First-principles data

AgBiW2O8 (silver bismuth tungstate) (space group I-4, no. 82) by r2SCAN shifted to the HSE06 gap+SOC => refractive index at 589 nm (across c) 2.35, refractive index at 589 nm (along c) 2.26
Na3TeO3F3 (space group R3, no. 146) by r2SCAN shifted to the HSE06 gap => refractive index at 589 nm (across c) 1.59, refractive index at 589 nm (along c) 1.56